Within r²SCAN+rVV10, Ba<sub>3</sub>PN [Pmc2<sub>1</sub>, No. 26] is found to have a C<sub>44</sub> of 6.6 GPa, a C<sub>55</sub> of 23.7 GPa and a C<sub>66</sub> of 19.4 GPa.
Within r²SCAN+rVV10, SbI3Br2Cl6 [P-1] is found to have a C<sub>44</sub> of 4.0 GPa, a C<sub>55</sub> of 13.3 GPa, a C<sub>66</sub> of 7.0 GPa, a C<sub>14</sub> of 2.3 GPa, a C<sub>15</sub> of 2.3 GPa and a C<sub>16</sub> of -1.0 GPa.
TiB [Pnma] was studied in r²SCAN, where its C<sub>44</sub> equals 207 GPa, its C<sub>55</sub> equals 189 GPa and its C<sub>66</sub> equals 234 GPa.
Within r²SCAN, Ba<sub>2</sub>SrZn<sub>3</sub> [P4/mmm, No. 123] is found to have a C<sub>11</sub> of 43.3 GPa, a C<sub>12</sub> of 15.7 GPa, a C<sub>13</sub> of 15.5 GPa, a C<sub>33</sub> of 43.8 GPa, a C<sub>44</sub> of 18.6 GPa and a C<sub>66</sub> of 21.0 GPa.
Within r²SCAN, SrMg<sub>3</sub>Ga [P2<sub>1</sub>/m, No. 11] is found to have a C<sub>11</sub> of 61.8 GPa, a C<sub>12</sub> of 21.1 GPa, a C<sub>13</sub> of 19.3 GPa, a C<sub>22</sub> of 62.5 GPa, a C<sub>23</sub> of 25.7 GPa and a C<sub>33</sub> of 56.4 GPa.
Ba<sub>2</sub>Mg<sub>2</sub>Bi<sub>3</sub> [C2/m, No. 12] was studied in r²SCAN+rVV10, where its C<sub>11</sub> equals 64.8 GPa, its C<sub>12</sub> equals 16.9 GPa, its C<sub>13</sub> equals 18.7 GPa, its C<sub>22</sub> equals 65.4 GPa, its C<sub>23</sub> equals 25.3 GPa and its C<sub>33</sub> equals 55.2 GPa.
ScNiIrSn [F-43m, No. 216] was studied in r²SCAN, where its C<sub>11</sub> equals 190 GPa, its C<sub>12</sub> equals 155 GPa and its C<sub>44</sub> equals 88.1 GPa.
Within r²SCAN+rVV10, C13H18O2 [P-1] is found to have a C<sub>45</sub> of -0.5 GPa, a C<sub>46</sub> of 2.4 GPa and a C<sub>56</sub> of 1.6 GPa.
MgSnP2O7 [P-1] was studied in r²SCAN, where its C<sub>44</sub> equals 44.0 GPa, its C<sub>55</sub> equals 36.5 GPa, its C<sub>66</sub> equals 19.3 GPa, its C<sub>14</sub> equals -5.8 GPa, its C<sub>15</sub> equals 13.3 GPa and its C<sub>16</sub> equals -11.0 GPa.
KUVO<sub>6</sub> [P2<sub>1</sub>/c, No. 14] was studied in r²SCAN, where its C<sub>46</sub> equals -7.4 GPa.
ZrNiZn4 [Pmma] was studied in r²SCAN, where its C<sub>44</sub> equals 49.6 GPa, its C<sub>55</sub> equals 64.0 GPa and its C<sub>66</sub> equals 101 GPa.
Within r²SCAN+rVV10, SrSn2I6 [C2/m] is found to have a C<sub>11</sub> of 20.7 GPa, a C<sub>12</sub> of 9.8 GPa, a C<sub>13</sub> of 10.4 GPa, a C<sub>22</sub> of 26.8 GPa, a C<sub>23</sub> of 9.1 GPa and a C<sub>33</sub> of 21.6 GPa.
ScAu<sub>4</sub> [I4/m, No. 87] was studied in r²SCAN, where its C<sub>16</sub> equals -5.5 GPa.
Within r²SCAN+U, AgFe(SeO<sub>4</sub>)<sub>2</sub> [C2/m, No. 12] is found to have a C<sub>46</sub> of 8.9 GPa.
Within r²SCAN, SrPd<sub>2</sub>As<sub>2</sub> [P4/nmm, No. 129] is found to have a C<sub>11</sub> of 134 GPa, a C<sub>12</sub> of 64.5 GPa, a C<sub>13</sub> of 81.9 GPa, a C<sub>33</sub> of 146 GPa, a C<sub>44</sub> of 34.0 GPa and a C<sub>66</sub> of 23.4 GPa.
C2H7FeO8P [P21/c] was studied in r²SCAN+U+rVV10, where its C<sub>44</sub> equals 27.3 GPa, its C<sub>55</sub> equals 25.7 GPa, its C<sub>66</sub> equals 19.4 GPa, its C<sub>15</sub> equals 6.6 GPa, its C<sub>25</sub> equals 8.3 GPa and its C<sub>35</sub> equals 20.0 GPa.
Within r²SCAN+rVV10, ordered EuI<sub>1.5</sub>Br<sub>0.5</sub> [P3m1, No. 156] is found to have a C<sub>11</sub> of 27.8 GPa, a C<sub>12</sub> of 9.4 GPa, a C<sub>13</sub> of 9.2 GPa, a C<sub>33</sub> of 17.1 GPa, a C<sub>44</sub> of 6.2 GPa and a C<sub>14</sub> of -0.1 GPa.
Within r²SCAN+rVV10, C<sub>6</sub>H<sub>9</sub>Br<sub>2</sub>IN<sub>2</sub> [P-1, No. 2] is found to have a C<sub>45</sub> of 0.6 GPa, a C<sub>46</sub> of 2.6 GPa and a C<sub>56</sub> of -0.2 GPa.
TaTe<sub>2</sub> [C2/m, No. 12] was studied in r²SCAN+rVV10, where its C<sub>11</sub> equals 82.3 GPa, its C<sub>12</sub> equals 23.7 GPa, its C<sub>13</sub> equals 21.5 GPa, its C<sub>22</sub> equals 144 GPa, its C<sub>23</sub> equals 8.7 GPa and its C<sub>33</sub> equals 34.0 GPa.
Li<sub>2</sub>NiO<sub>3</sub> [C2/m, No. 12] was studied in r²SCAN+U, where its C<sub>44</sub> equals 64.1 GPa, its C<sub>55</sub> equals 70.8 GPa, its C<sub>66</sub> equals 115 GPa, its C<sub>15</sub> equals 3.4 GPa, its C<sub>25</sub> equals -0.7 GPa and its C<sub>35</sub> equals 1.2 GPa.
Zr<sub>5</sub>NbFe<sub>4</sub> [P4/mmm, No. 123] was studied in r²SCAN, where its C<sub>11</sub> equals 223 GPa, its C<sub>12</sub> equals 67.2 GPa, its C<sub>13</sub> equals 78.2 GPa, its C<sub>33</sub> equals 197 GPa, its C<sub>44</sub> equals 38.4 GPa and its C<sub>66</sub> equals 36.6 GPa.
Within r²SCAN+rVV10, C<sub>31</sub>H<sub>32</sub>BrN<sub>3</sub>O<sub>3</sub> [P1, No. 1] is found to have a C<sub>45</sub> of 1.2 GPa, a C<sub>46</sub> of 0.6 GPa and a C<sub>56</sub> of 0.4 GPa.
Within r²SCAN+U, CdCo(AsO<sub>4</sub>)(OH) [Pnma, No. 62] is found to have a C<sub>11</sub> of 161 GPa, a C<sub>12</sub> of 52.9 GPa, a C<sub>13</sub> of 75.7 GPa, a C<sub>22</sub> of 122 GPa, a C<sub>23</sub> of 76.6 GPa and a C<sub>33</sub> of 235 GPa.
CdPtRh<sub>2</sub>O<sub>6</sub> [Cmmm, No. 65] was studied in r²SCAN, where its C<sub>11</sub> equals 373 GPa, its C<sub>12</sub> equals 190 GPa, its C<sub>13</sub> equals 126 GPa, its C<sub>22</sub> equals 356 GPa, its C<sub>23</sub> equals 164 GPa and its C<sub>33</sub> equals 269 GPa.
Within r²SCAN, Y<sub>3</sub>Ag<sub>3</sub>TiS<sub>8</sub> [R-3m, No. 166] is found to have a C<sub>11</sub> of 125 GPa, a C<sub>12</sub> of 43.3 GPa, a C<sub>13</sub> of 42.9 GPa, a C<sub>33</sub> of 74.0 GPa, a C<sub>44</sub> of 3.4 GPa and a C<sub>14</sub> of -0.3 GPa.
Within r²SCAN, Bi<sub>2</sub>ScIrO<sub>8</sub> [Cmmm, No. 65] is found to have a C<sub>11</sub> of 295 GPa, a C<sub>12</sub> of -20.0 GPa, a C<sub>13</sub> of 141 GPa, a C<sub>22</sub> of 264 GPa, a C<sub>23</sub> of 92.8 GPa and a C<sub>33</sub> of 291 GPa.
Cu<sub>2</sub>CdSnSeS<sub>3</sub> [Cm, No. 8] was studied in r²SCAN, where its C<sub>44</sub> equals 32.9 GPa, its C<sub>55</sub> equals 33.3 GPa, its C<sub>66</sub> equals 14.3 GPa, its C<sub>15</sub> equals -0.4 GPa, its C<sub>25</sub> equals 0.5 GPa and its C<sub>35</sub> equals 0.2 GPa.
Sc<sub>7</sub>SnS<sub>5</sub> [Cmcm, No. 63] was studied in r²SCAN, where its C<sub>44</sub> equals 42.1 GPa, its C<sub>55</sub> equals 51.9 GPa and its C<sub>66</sub> equals 81.1 GPa.
Within r²SCAN, Nb<sub>2</sub>MnIn [P4/mmm, No. 123] is found to have a C<sub>11</sub> of 262 GPa, a C<sub>12</sub> of 65.6 GPa, a C<sub>13</sub> of 90.4 GPa, a C<sub>33</sub> of 205 GPa, a C<sub>44</sub> of 100 GPa and a C<sub>66</sub> of 15.9 GPa.
Within r²SCAN+rVV10, C<sub>20</sub>H<sub>40</sub>N<sub>4</sub>P<sub>2</sub> [P-1, No. 2] is found to have a C<sub>11</sub> of 16.0 GPa, a C<sub>12</sub> of 5.2 GPa, a C<sub>13</sub> of 6.9 GPa, a C<sub>22</sub> of 28.1 GPa, a C<sub>23</sub> of 5.1 GPa and a C<sub>33</sub> of 22.8 GPa.
Within r²SCAN, Ba<sub>2</sub>Ag<sub>4</sub>SbAs<sub>3</sub> [P-4m2, No. 115] is found to have a C<sub>11</sub> of 89.5 GPa, a C<sub>12</sub> of 43.7 GPa, a C<sub>13</sub> of 52.2 GPa, a C<sub>33</sub> of 88.4 GPa, a C<sub>44</sub> of 25.4 GPa and a C<sub>66</sub> of 22.1 GPa.
Within r²SCAN, Ga<sub>8</sub>O<sub>5</sub>(BO<sub>4</sub>)(BO<sub>3</sub>)<sub>3</sub> [Cm, No. 8] is found to have a C<sub>46</sub> of 4.7 GPa.